DFT results

gaseous InHI, name: hydridoiodoindium
functional: CCSD(T)//ωB97X-D3(BJ)
remark: not checked against measurements
IE_v: 7.84 eV
adiabatic ionization potential: 7.04 eV
adiabatic EA: 2.37 eV

gaseous BCl2(NCO), name: dichloro(isocyanato)borane
functional: PBE0-D3(BJ)//ωB97X-D3(BJ)
remark: not checked against measurements
IE_v: 11.18 eV
adiabatic ionization potential: 11.02 eV
adiabatic EA: 0.64 eV
anion VDE: 1.78 eV

gaseous Sb(SiH3), name: (silyl)antimony
functional: B2GP-PLYP-D3(BJ)//ωB97X-D3(BJ)
remark: not checked against measurements
IE_v: 8.34 eV
adiabatic ionization potential: 8.20 eV
vertical electron affinity EA_v: 1.48 eV
adiabatic EA: 1.57 eV
anion VDE: 1.66 eV

gaseous MgH(tBu), name: (tert-butyl)hydridomagnesium
functional: r²SCAN-D4//ωB97X-D3(BJ)
remark: not checked against measurements
IE_v: 7.59 eV
adiabatic ionization potential: 6.93 eV
adiabatic EA: 0.44 eV
anion VDE: 0.86 eV

gaseous IrCp(C4H6), name: (butadiene)(cyclopentadienyl)iridium
functional: ωB97M-V//ωB97X-D3(BJ)
remark: not checked against measurements
IE_v: 7.29 eV
adiabatic ionization potential: 6.82 eV

gaseous GaMe3(PH3), name: trimethyl(phosphine)gallium
functional: r²SCAN-D4//ωB97X-D3(BJ)
remark: not checked against measurements
IE_v: 8.60 eV
adiabatic ionization potential: 7.73 eV

gaseous VF5, name: vanadium pentafluoride
functional: r²SCAN-D4//ωB97X-D3(BJ)
remark: not checked against measurements
IE_v: 14.07 eV
adiabatic ionization potential: 13.11 eV
vertical electron affinity EA_v: 2.87 eV
adiabatic EA: 3.53 eV
anion VDE: 3.90 eV

gaseous Ni(C2Me2)(CO)3, name: (2-butyne)tricarbonylnickel
functional: ωB97M-V//ωB97X-D3(BJ)
remark: not checked against measurements; the double hybrid and the other functionals disagree
IE_v: 7.20 eV
adiabatic ionization potential: 6.66 eV

gaseous HfCl2(NH2)2, name: diamidodichlorohafnium
functional: PBE0-D3(BJ)//ωB97X-D3(BJ)
remark: not checked against measurements
IE_v: 9.68 eV
adiabatic ionization potential: 8.96 eV
adiabatic EA: 0.16 eV
anion VDE: 1.74 eV

gaseous AlMe2(SH), name: dimethyl(sulfanyl)aluminium
functional: r²SCAN-D4//ωB97X-D3(BJ)
remark: not checked against measurements
IE_v: 9.42 eV
adiabatic ionization potential: 9.04 eV
adiabatic EA: 0.31 eV
anion VDE: 1.15 eV

gaseous CuCp2, name: bis(cyclopentadienyl)copper
functional: PBE0-D3(BJ)//ωB97X-D3(BJ)
remark: not checked against measurements
IE_v: 6.95 eV
first adiabatic ionization energy (cation relaxes to a rearranged structure): 6.25 eV
vertical electron affinity EA_v: 1.38 eV
vertical detachment energy (VDE) of the structurally rearranged anion: 2.26 eV

gaseous Sc(OH), name: hydroxoscandium
functional: CCSD(T)//ωB97X-D3(BJ)
remark: not checked against measurements; not a one-electron transition, so may not be a spectrum's first strong band
IE_v: 6.54 eV